{"formula": "α-cristobalite SiO2(101) surface with 4.9 Cl atoms per nm²", "case": "surface Si atom (bonded to 3 O, and to O of the adsorbate; 2.4 Å below the adsorbate-free surface's top heavy atom) beside reacted atomic O (turned into ClO (with Cl from the slab, on Si)), coverage 0.61 × 10¹⁴ cm⁻²", "xc": "r2SCAN on r2SCAN+rVV10 geometries", "remark": "other products may be lower", "ground-state q_Bader(Si) [e]": 3.22, "Bader charge on Si in the core-hole state, including the charge of the hole [e]": 3.48}
{"formula": "clean Si-Co-Si trilayer-terminated CoSi2(111)", "case": "surface Si atom (bonded to 3 Co and 3 Si, and to Se of the adsorbate; level with the adsorbate-free surface's top heavy atom) beside reacted H2Se (split into HSe (on Co and Si) and H (on Co)), coverage 0.91 × 10¹⁴ cm⁻²", "xc": "r2SCAN on r2SCAN+rVV10 geometries", "remark": "other products may be lower", "ground-state q_Bader(Si) [e]": 0.82, "Bader charge on Si in the core-hole state, including the charge of the hole [e]": -0.21}
{"formula": "hydrogen-terminated silicon (111) with one hydrogen atom on each outermost silicon atom", "case": "surface Si atom (bonded to H and 3 Si, and to Mo of the adsorbate; level with the adsorbate-free surface's top heavy atom) beside reacted MoO2Cl2 (split into Cl2MoO (on H and Si) and O (on Si)), coverage 0.87 × 10¹⁴ cm⁻²", "xc": "r2SCAN on r2SCAN+rVV10 geometries", "remark": "other products may be lower", "ground-state q_Bader(Si) [e]": 0.33, "Bader charge on Si in the core-hole state, including the charge of the hole [e]": -1.12}
{"formula": "4H-SiC", "case": "native Si interstitial (Si_i), 4H polytype, charge -2, on the Si site with 4 C at 1.88 to 1.89 Å, atom: Si with 2 C at 1.83 to 1.90 Å and 4 Si at 2.03 to 2.56 Å, part of the defect", "xc": "r²SCAN", "remark": "leaves out electrons in basins with no nucleus", "Si Bader charge q (ground state) [e]": 1.52}
{"formula": "amorphous Si3N4 slab terminated by NH2 (4.3 nm⁻²) and NH (4.3 nm⁻²)", "case": "surface Si atom (bonded to 3 N, and to O of the adsorbate; 2.3 Å below the adsorbate-free surface's top heavy atom) beside reacted O2 (split into O (on N) and O (on Si)), coverage 0.86 × 10¹⁴ cm⁻²", "xc": "r2SCAN on r2SCAN+rVV10 geometries", "remark": "one small patch, and a learned potential made the glass; the surface is metastable, as it has a lower form; other products may be lower", "ground-state q_Bader(Si) [e]": 3.09, "Bader charge on Si in the core-hole state, including the charge of the hole [e]": 3.10}
{"formula": "clean (0001) face of Al2O3 in the alpha phase", "case": "Si atom (bonded to H and 3 C) of intact adsorbed SiHMe3, coverage 0.73 × 10¹⁴ cm⁻²", "xc": "r2SCAN on r2SCAN+rVV10 geometries", "remark": "at best metastable, as a reacted form is lower", "ground-state q_Bader(Si) [e]": 2.75, "Bader charge on Si in the core-hole state, including the charge of the hole [e]": 1.79, "core-hole-induced increase in the adsorbate's Bader electron count (overestimates CT)": 0.11}
{"formula": "bare C54-TiSi2(001)", "case": "Si atom (bonded to N and 3 C) of intact adsorbed SiMe3(NMe2), coverage 0.64 per nm²", "xc": "r2SCAN on r2SCAN+rVV10 geometries", "remark": "the thin slab distorts; the surface is metastable, as it has a lower form; a bond of the surface opens", "ground-state q_Bader(Si) [e]": 2.83}
{"formula": "clean NiSi(010) slab (Miller indices referred to the Pnma cell with b shortest)", "case": "Si atom (in Cl4Si2; bonded to 2 Cl and Si, and to Ni of the surface) of reacted Si2Cl6 (split into Cl4Si2 (on Ni and Si) and 2 × Cl (on Si)), coverage 0.89 × 10¹⁴ cm⁻²", "xc": "r2SCAN on r2SCAN+rVV10 geometries", "remark": "the thin slab distorts; the surface is metastable, as it has a lower form; other products may be lower", "ground-state q_Bader(Si) [e]": 1.60, "Bader charge on Si in the core-hole state, including the charge of the hole [e]": 0.59, "core-hole-induced increase in the adsorbate's Bader electron count (overestimates CT)": 1.19}